TiSiO4 (Cmmm) / SevenNet-l3i5+D3(BJ) (machine-learned potential) / heat of formation -2.85 eV per atom
KTlSnF₆ (P3m1, No. 156) / SevenNet-0 (machine-learned potential) / heat of formation -2.48 eV per atom
PbSi₅C₅Sn (Pm, No. 6) / PBEsol / heat of formation 0.21 eV per atom
HfZrTi₂S₈ (P422, No. 89) / PBEsol / heat of formation -1.24 eV per atom
K₂ZrWSe₆ (P4/mmm, No. 123) / PBEsol / heat of formation -0.70 eV per atom
Cd₄HgSe₅ (P3m1, No. 156) / PET-MAD-S 1.6 (machine-learned potential) / heat of formation -0.66 eV per atom
InGaNAs (P3m1, No. 156) / PET-MAD-S 1.6 (machine-learned potential) / heat of formation 0.10 eV per atom
Na₂CuClBr₂ (P3m1, No. 156) / PBE / heat of formation -1.18 eV per atom
ZnCdIn₄Se₈ (C2, No. 5) / PBEsol / heat of formation -0.54 eV per atom
ScNbGa₂ (P4/mmm, No. 123) / PBE / heat of formation -0.39 eV per atom
Na₆Cr₂O₈BrCl (P4mm, No. 99) / LDA / heat of formation -2.08 eV per atom
Mn10Fe2InGa3 (Pm) / PBE / heat of formation 0.11 eV per atom
W2Cr (P-3m1) / PBEsol / heat of formation 0.46 eV per atom
TiCoAl₂ (I4/mmm, No. 139) / LDA (remark: doubtful: it includes the strain energy of another functional's geometry) / heat of formation -0.31 eV per atom
Ge₃Si (P-6m2, No. 187) / r2SCAN / heat of formation 0.03 eV per atom
TiP2S6 (Fdd2) / r2SCAN (remark: doubtful: it includes the strain energy of another functional's geometry) / heat of formation -0.72 eV per atom
Tl4Ga4SSe7 (P3m1) / PBEsol+D3(BJ) (remark: doubtful: it includes the strain energy of another functional's geometry) / heat of formation -0.29 eV per atom
MgZnSe₂ (P3m1, No. 156) / r2SCAN (remark: doubtful: it includes the strain energy of another functional's geometry) / heat of formation -1.14 eV per atom
Ag₂MnN₂ (P-3m1, No. 164) / PW91 / heat of formation 0.13 eV per atom
ThHf₂O₆ (P-31m, No. 162) / r2SCAN (remark: doubtful: two programs disagree under PBEsol) / heat of formation -3.82 eV per atom
NbSiC₂ (P6₃mc, No. 186) / WC / heat of formation 0.12 eV per atom
AlB₃N₂Sb₂ (P3m1, No. 156) / MS2 (remark: doubtful: it includes the strain energy of another functional's geometry) / heat of formation 0.26 eV per atom
Fe₁₃Co₃ (P4/mmm, No. 123) / PW91 (remark: doubtful: it includes the strain energy of another functional's geometry) / heat of formation -0.03 eV per atom
NaNiVO₄ (Cmcm, No. 63) / PBE / heat of formation -1.94 eV per atom
BaSnTi₂O₆ (P4/mmm, No. 123) / r2SCAN / heat of formation -2.91 eV per atom
AuCoO₂ (R-3m, No. 166) / PBEsol / heat of formation -0.81 eV per atom
Cd₂MnZnO₄ (Cm, No. 8) / PBE / heat of formation -1.17 eV per atom
NiAuGe₂ (Pmn2₁, No. 31) / PBEsol / heat of formation -0.10 eV per atom
Ba₂LaRuO₆ (C2/m, No. 12) / LDA (remark: doubtful: it includes the strain energy of another functional's geometry) / heat of formation -2.76 eV per atom
protoenstatite (MgSiO₃) / SevenNet-0 (machine-learned potential) / heat of formation -2.84 eV per atom [observed: formation enthalpy = -1544 kJ/mol (Pbcn, 298 K)]
TaNbP₂ (P-6m2, No. 187) / RPBE / heat of formation -0.95 eV per atom
Ta₂Mo₂Ge₃Si₅ (Amm2, No. 38) / revTPSS (remark: doubtful: it includes the strain energy of another functional's geometry) / heat of formation -0.48 eV per atom